Calculated properties

crystal  expt.  method  remark  result
Fm-3m Al(111) on P-3m1 TiSe2(0001)  -  r2SCAN+rVV10  -  separation work 0.737 J/m²; minimum distance across the interface d_min 2.59 Å; Φ(Al) − Φ(TiSe2) -1.40 eV
I-42d CuBS2(110) on P63/mmc WSe2(0001), fit 2  -  r2SCAN+rVV10  -  separation work 0.280 J/m²; minimum distance across the interface d_min 3.32 Å; interface dipole (ID) -0.0466 eV
P21/c Pd7Se2(001) on Pnma TiSi(001)  -  r2SCAN+rVV10  -  separation work 3.63 J/m²; minimum distance across the interface d_min 2.25 Å; Φ(Pd7Se2) − Φ(TiSi) 0.936 eV
TaSe3(10-1) [P21/m]/TiC(100) [Fm-3m] junction  -  r2SCAN+rVV10  -  separation work 0.381 J/m²; minimum distance across the interface d_min 1.95 Å; Φ(TaSe3) − Φ(TiC) 0.507 eV
K2Te(111) [Fm-3m]/RbBr(100) [Fm-3m] junction  -  r2SCAN+rVV10  -  separation work 0.239 J/m²; minimum distance across the interface d_min 3.20 Å; interface dipole (ID) -0.365 eV
P-6m2 NbN(10-10) on Pm-3m CoGa(110)  -  r2SCAN+rVV10  -  separation work 2.19 J/m²; minimum distance across the interface d_min 1.89 Å; Φ(NbN) − Φ(CoGa) 0.505 eV
P63/mmc MoS2(0001) on I-42d CdSnP2(110)  -  r2SCAN+rVV10  -  separation work 0.264 J/m²; minimum distance across the interface d_min 3.12 Å; interface dipole (ID) 0.0699 eV
Sn(100)/corundum-type Al2O3(11−20)  Sn on Al2O3: work of adhesion = 0.204 J/m² (liquid metal, at metal's melting point)  r2SCAN+rVV10  this method failed a lab check: a work of adhesion's change between two substrates  ideal work of separation (W_sep) 0.590 J/m²; work of adhesion W_ad (at most 2γ_metal) 0.589 J/m²; contact angle 90.5 deg